r²SCAN run on Sr3Pd2Sn3 (C2/m) finished: Sr-4d N(EF) per eV per Sr atom = 0.32, Pd-4d N(EF) per eV per Pd atom = 0.27, Sn-5s N(EF) per eV per Sn atom = 0.051, Sn-5p N(EF) per eV per Sn atom = 0.71
r²SCAN run on WN2 (Fd-3m) finished: Pugh's ratio B/G = 4.66, longitudinal elastic wave velocity (vl) = 6.07 km s⁻¹, transverse speed of sound = 2.48 km s⁻¹, average speed of sound = 2.81 km s⁻¹, ΘD = 284 K, minimal lattice thermal conductivity (k_min) = 0.71 W m-1 K-1
r2SCAN+rVV10 shifted to the HSE06 gap run on Cs2SeS4 (C2/m) finished: theoretical absorption edge offset above Eg = 0.16 eV, E_onset (direct absorption, α = 10/μm) = 2.55 eV, 589 nm absorption coefficient due to k-conserving transitions = 0.00 per μm, η_max of an ideal 0.5 μm thick solar cell (direct transitions only) = 14.3 %
r²SCAN run on Ba2ScO3F (I4mm) finished: electron effective mass mn* (density of states) = 0.57 m0, effective density of states in the conduction band at room temperature = 1.1e+19 per cm³, energy difference between the first and second conduction bands = 0.47 eV, effective hole mass = 2.4 m0, hole DOS effective mass = 4.6 m0, 300 K effective density of valence-band states NV = 2.5e+20 per cm³